| Compound | Symmetry | Case | Theory | Result |
|---|---|---|---|---|
| RbMnTe2 | I-4m2 | +3% biaxial strain in the (100) plane, other dimensions held | DFT-PBEsol | magnetic moment 1.00 μB per atom |
| LuTaS4 (lutetium tantalum sulfide) | P-4m2, No. 115 | - | revPBE | formation energy -0.99 eV per atom |